Formula; System; Method; Remark; Quadrupole coupling C_Q of ¹⁷O [MHz]
non-crystalline InGaZnO4; "O atom (bonded to 2 In, 1 Ga and 1 Zn; 3.51 Å from the defect) at interstitial H (charge -1; as a hydroxyl; nearest metals Ga at 2.6 Å, Zn at 2.6 Å, Zn at 2.8 Å, In at 2.9 Å and In at 3.1 Å)"; LAK on r²SCAN geometries; "such values missed their lab check; a learned potential made the glass; metals trap two of the electrons, and in HSE06 such forms are almost never as stable as charge +1"; -1.76